Computed values

ZnMnCa2Sb2F2 (P-4m2, no. 115) by r²SCAN → magnetization M 0.00 μ_B/atom
PdLi3Si (R3m, no. 160) by GGA-PBEsol → magnetization M 0.00 μ_B/atom
PdNaAs (Cmcm, no. 63) by r²SCAN → magnetization M 0.00 μ_B/atom
Nb6C3P2Cl2 (P-3m1, no. 164) by r2SCAN+rVV10 → magnetization M 0.00 μ_B/atom
Bi3Ni3Ti2Na (Imm2, no. 44) by r²SCAN → magnetization M 0.00 μ_B/atom
Ga2Cu2Ca (I4/mmm, no. 139) by GGA-PBEsol → magnetization M 0.00 μ_B/atom
Y2PoS (R-3m, no. 166) by r2SCAN+rVV10 → magnetization M 0.00 μ_B/atom
BeCu2Li3 (P4/mmm, no. 123) by r²SCAN → magnetization M 0.00 μ_B/atom
Al4Pt3 (P4/mmm, no. 123) by r²SCAN → magnetization M 0.00 μ_B/atom
AlAg2Ho (Fm-3m, no. 225) by r²SCAN (remark: 4f moments left out) → magnetization M 0.00 μ_B/atom
SnHfO4 (Cmmm, no. 65) by HSE → magnetization M 0.00 μ_B/atom
BiThTe (Immm) by r2SCAN+rVV10 → magnetization M 0.00 μ_B/atom
TbNiPdP2 (I-4m2) by r²SCAN (remark: 4f moments left out) → magnetization M 0.00 μ_B/atom
Ba2HoTaO6 (I4/m) by r²SCAN (remark: 4f moments left out) → magnetization M 0.00 μ_B/atom
RuTcTiSb (P4_2/mmc, no. 131) by r2SCAN+rVV10 → magnetization M 0.00 μ_B/atom
BaAu2S2 (I41/amd) by r²SCAN → magnetization M 0.00 μ_B/atom
InCd2Ca3 (P4/mmm, no. 123) by r²SCAN → magnetization M 0.00 μ_B/atom
DyCaS2 (Fd-3m, no. 227) by GGA-PBEsol (remark: 4f moments left out) → magnetization M 0.00 μ_B/atom
Ag3K2CsAs2 (R-3m, no. 166) by r2SCAN+rVV10 → magnetization M 0.00 μ_B/atom
epsilon1-Cu3Ge by GGA-PBE → magnetization M 0.00 μ_B/atom
LiAsSeS (Cc, no. 9) by r²SCAN → magnetization M 0.00 μ_B/atom
ZnCa2PN (P4/mmm, no. 123) by r²SCAN → magnetization M 0.00 μ_B/atom
Ir2La2Br (P-6m2, no. 187) by r2SCAN+rVV10 → magnetization M 0.00 μ_B/atom
ZnThN2 (P63/mmc) by r²SCAN → magnetization M 0.00 μ_B/atom
IrRuCsAs2 (Cccm, no. 66) by r²SCAN → magnetization M 0.00 μ_B/atom
PbBa2B6O12 (R-3c, no. 167) by r²SCAN → magnetization M 0.00 μ_B/atom
SnAg2TeI2 (R3m, no. 160) by r²SCAN → magnetization M 0.00 μ_B/atom
PbIBr (Pnma, no. 62) by rev-vdW-DF2 → magnetization M 0.00 μ_B/atom
Ir2BaP2 (I4/mmm, no. 139) by r2SCAN+rVV10 → magnetization M 0.00 μ_B/atom
Zn5CuLi3 (P-3m1, no. 164) by r²SCAN → magnetization M 0.00 μ_B/atom
GaRb2Cl7 (P2_1/m, no. 11) by HSE → magnetization M 0.00 μ_B/atom
Zr2SiSb3 (P2_1/m, no. 11) by GGA-PBEsol → magnetization M 0.00 μ_B/atom